compound  case  functional  Bader charge of Zr (one atom 4.5 Å from the defect's centre) [e]  Bader charge of Zr (one atom 4.7 Å from the defect's centre) [e]
monoclinic ZrO2  Ta incorporated on the Zr sublattice paired with Si incorporated on the Zr sublattice (Ta_Zr–Si_Zr), net charge +1 e  r2SCAN meta-GGA  2.66  2.67